DFT results

According to PET-MAD-S 1.6 (machine-learned potential), Ag₄Sr in I4/mmm, #139 has a bulk modulus of 56 GPa.
At the rev-vdW-DF2 level, Sn₈TeO₇ in Cm, #8 shows a calculated band gap of 1.0 eV.
According to PBEsol, ScZrP2 in Fd-3m has a volume of 18 Å³/atom.
At the vdW-DF3-opt2 level, ZrWSTe₃ in P3m1, #156 shows a formation energy of -0.5 eV/atom.